1. GeSi5C6 in P3m1, on the lattice of SnSi5C6: DFT-r2SCAN calculated band gap E_g 2.06 eV
2. AuRbCsSb in P21/m, no. 11, using the CsRbAgSb cell parameters: DFT-r2SCAN (remark: without LO-TO splitting) ω_max(Γ) 171 cm^-1
3. In2ScS4Br in C2/m, no. 12: DFT-HSE06 average nearest-neighbor distance at the 3-coordinate In site 2.579 angstrom
4. Cd4MgSeTe4 in R3m, no. 160: r2SCAN50 cell volume per atom 32.8 Å^3/atom